Computed values

When WNi2 (Cmcm, orthorhombic) is calculated with r2SCAN, the e-ph coupling constant is 0.194 and the mean free path l_e of conduction electrons at 300 K is 10.54 nm.
We ran PBEsol on ScRhCu4 (F-43m, cubic) (at the lattice parameters of TiRhCu4) and found that its e-ph coupling constant is 0.259 and its mean free path l_e of conduction electrons at 300 K is 6.657 nm.
When PtNiGe2 (Pmc21) is calculated with PBEsol, the e-ph coupling constant is 0.252 and the mean free path l_e of conduction electrons at 300 K is 9.994 nm.
We ran PBEsol on Ga2Al (C2/m, monoclinic) and found that its e-ph coupling constant is 0.841 and its mean free path l_e of conduction electrons at 300 K is 9.372 nm.
We ran r2SCAN on NbWMo4 (Cmm2, orthorhombic) and found that its e-ph coupling constant is 0.316 and its mean free path l_e of conduction electrons at 300 K is 14.53 nm.
We ran r2SCAN on Y2PtAg (Amm2, orthorhombic) and found that its e-ph coupling constant is 0.280 and its mean free path l_e of conduction electrons at 300 K is 8.545 nm.
When LuSi (Cmcm, orthorhombic) (at the lattice parameters of ScSi) is calculated with r2SCAN, the e-ph coupling constant is 0.244 and the mean free path l_e of conduction electrons at 300 K is 10.87 nm.
When V (Im-3m, cubic) is calculated with PBEsol, the e-ph coupling constant is 1.579 and the mean free path l_e of conduction electrons at 300 K is 1.597 nm. As measured, it has an electron–phonon coupling constant of 0.6 (empirical, from tunnelling or Tc measurements).